Simulation summary

Tl2As2HfS6 in P-3 / GW (G0W0 from PBE) / calculated band-gap energy: 2.53 eV